Calculations on Ba8Sr7Eu(O2)16 (space group P1) with r²SCAN yield a formation enthalpy of -2.07 eV/atom.
Calculations on KNiO (space group Fmmm) with r²SCAN yield a rigidity modulus of 15 GPa and an E of 40 GPa.
With HSE, we obtain for monoclinic BaSr3Mg8N8 (space group P2/m) a calculated energy gap including spin-orbit interaction of 2.62 eV.
With r²SCAN, we obtain for orthorhombic La3AlO6 (space group Cmc21) a rigidity modulus of 49 GPa and an E of 130 GPa.